- ordered Ga0.2Al0.8Sb [I-4]: PBE formation energy from the elements -0.17 eV/atom
- MoSSe [P-6m2]: optB88-vdW (remark: doubtful: it includes the strain energy of another functional's geometry) formation energy from the elements -0.83 eV/atom
- ScLaBiAlO6 [R3]: SevenNet-l3i5 (machine-learned potential) formation energy from the elements -2.80 eV/atom
- Ga3InB2Sb6 [P3m1]: optB88-vdW formation energy from the elements 0.21 eV/atom
- GaCuSTe [I2_12_12_1]: PET-OMAD-S (machine-learned potential) formation energy from the elements -0.37 eV/atom
- TiNbS4 [Cmmm]: PBE formation energy from the elements -1.20 eV/atom
- K2AlBZrO6 [R3m]: SCAN formation energy from the elements -2.87 eV/atom
- Gd3GeSi [Cmmm]: PBE+U formation energy from the elements -0.70 eV/atom
- InAl5N5As [P3m1]: PET-MAD-S 1.6 (machine-learned potential) (remark: doubtful: it includes the strain energy of another functional's geometry) formation energy from the elements -1.02 eV/atom
- ordered AlP0.75As0.25 [Pmm2]: LDA formation energy from the elements -0.57 eV/atom
- MgSn3O4 [P4mm]: r2SCAN+rVV10 formation energy from the elements -1.68 eV/atom
- CuCoPtMo9 [P4mm]: MACE-MPA-0 (machine-learned potential) formation energy from the elements 0.09 eV/atom
- AlSc2N3 [P-3m1]: SevenNet-l3i5 (machine-learned potential) formation energy from the elements -1.65 eV/atom
- CdBaN2C2S2Cl2 [Pm]: PBEsol formation energy from the elements -0.61 eV/atom
- GaIn3Se3S [P3m1]: r2SCAN+D4 (remark: doubtful: it includes the strain energy of another functional's geometry) formation energy from the elements -0.67 eV/atom
- Na3NbSe4 [I-43m]: PBE formation energy from the elements -0.97 eV/atom
- Ni4Pd3 [R3m], FM: LDA (remark: doubtful: it includes the strain energy of another functional's geometry) formation energy from the elements 0.10 eV/atom
- InMn2Sb [P-6m2]: SevenNet-l3i5 (machine-learned potential) formation energy from the elements 0.06 eV/atom
- NbOSe [Cmmm]: WC formation energy from the elements -1.58 eV/atom
- ordered Hf0.5Ti0.5Ni3 [P-6m2]: MACE-MPA-0 (machine-learned potential) formation energy from the elements -0.47 eV/atom
- CuBF4 [Cmcm]: RPBE (remark: doubtful: it includes the strain energy of another functional's geometry) formation energy from the elements -2.14 eV/atom
- Ge2TiSnO6 [P4mm]: WC (remark: doubtful: it includes the strain energy of another functional's geometry) formation energy from the elements -1.77 eV/atom
- Ti2ZrN3 [Cmmm]: PET-OMat-S (machine-learned potential) formation energy from the elements -1.73 eV/atom
- Al9Pt2 [P2_1/c]: PET-OMat-S (machine-learned potential) formation energy from the elements -0.48 eV/atom